DFT results

At the SCAN level, rhombohedral NaGeAs [R3m, #160] shows an E<sub>form</sub> of -0.35 eV/atom.
At the DFT-PBEsol level, tetragonal Ba<sub>2</sub>Al<sub>4</sub>Si<sub>3</sub>As [P-4m2, #115] shows a ρ(300 K) of 25.4 μΩ·cm.
According to MACE-MPA-0 (machine-learned potential), tetragonal AgAlTe<sub>2</sub> (silver aluminum telluride) [P4<sub>2</sub>/m, #84] has a lowest zone-centre optic mode frequency (negative when imaginary) of 34.23 cm^-1.
According to DFT-PBEsol, tetragonal CdZn<sub>2</sub>STe<sub>2</sub> [I-4m2, #119] has an electron effective mass of 0.08 m₀.
According to DFT-r2SCAN, PbCO2Cl [C2/m] (+2% biaxial strain in the (010) plane, other dimensions held) (remark: without LO-TO splitting) has a highest-frequency Γ mode without LO–TO splitting of 1651 cm^-1.
At the DFT-HSE06 level, trigonal In<sub>2</sub>NP [P3m1, #156] shows an atomic volume of 20.2 Å^3/atom.
At the DFT-r2SCAN level, orthorhombic LaGe<sub>5</sub> [Immm, #71] (+2.25% biaxial strain in the (100) plane) shows an atomic volume of 21.8 Å^3/atom.
At the DFT-PBEsol level, rhombohedral CdHg<sub>3</sub>ZnS<sub>5</sub> [R3m, #160] shows an E<sub>form</sub> of -0.39 eV/atom.
At the MN15-L level, tetragonal LaNiO<sub>2</sub> [P4/mmm, #123] (-3% biaxial strain in the (100) plane, other dimensions held) shows a density of states within about 0.2 eV of the Fermi energy of 0.151 states/eV per atom, a mean Fermi velocity ⟨v<sub>F</sub>⟩ of 5.606 10⁵ m/s, a degree of spin polarisation around E<sub>F</sub> of -31.28 % and a maximum atom-resolved spin moment of 1.041 μB.
According to sX-LDA, BaCu2O2 [I41/amd] (+4.5% shear strain between [100] and [001]) has a computed direct gap E<sub>g</sub>,dir of 2.962 eV.
According to HSE06+BSE, monoclinic CdSnSiO<sub>5</sub> [C2/c, #15] (at 8 GPa) has a RI at 589 nm (incl. excitons) of 1.879.
At the HSE12s level, CoPdPt2N [P4/mmm] (remark: doubtful: it relaxed to a cell whose proportions differ from the given one's by over 8%) shows a computed band gap E<sub>g</sub> of 0.00 eV.